DFT results

| crystal | space group | theory | average imaginary part of the interband relative permittivity (800–2500 nm) |
|---|---|---|---|
| Hf4NiAuP2 | Pm | DFT-r2SCAN | 31 |
| Ta3V8W | P3m1 | DFT-r2SCAN | 47 |
| V2PdPt | P4/mmm | DFT-r2SCAN | 43 |
| La4Pt2I3 | P-3m1 | r²SCAN+rVV10 | 14 |
| 1T-VSe2 | P-3m1 | r²SCAN+rVV10 | 16 |
| D019 ZrNi3 | P63/mmc | DFT-r2SCAN | 33 |
| HfNb2Si | Cmcm | DFT-r2SCAN | 36 |
| La3Ga2Si2 | C2/m | DFT-r2SCAN | 30 |
| Ti6Co2Pt | Immm | DFT-r2SCAN | 46 |
| La2Ru2Ga3 | P-1 | DFT-r2SCAN | 38 |
| Ti2InS | R3m | DFT-r2SCAN | 29 |
| Nb2Zn3Al3 | Pmmm | DFT-r2SCAN | 14 |
| Y3Pt7Au2 | R-3m | DFT-r2SCAN | 50 |
| Hf2Ni3AgAl2 | P3m1 | DFT-r2SCAN | 28 |
| NbPd9Sb2 | P4/mmm | DFT-r2SCAN | 43 |
| La3Ni2Cu2Si4 | Immm | DFT-r2SCAN | 29 |
| SrCoO3 | R-3m | r²SCAN+U | 14 |
| HfZrCuGe4 | Cmcm | DFT-r2SCAN | 37 |
| ZrPdSi3 | P2/m | DFT-r2SCAN | 39 |
| ZrNiAl2 | R-3m | DFT-r2SCAN | 32 |
| NiRhAu2 | P4mm | DFT-r2SCAN | 55 |
| Nb2Fe3Ir | P63/mmc | DFT-r2SCAN | 69 |
| Cr3Co5 | Cmmm | DFT-r2SCAN | 51 |
| Rh5Ir3 | Pmm2 | DFT-r2SCAN | 66 |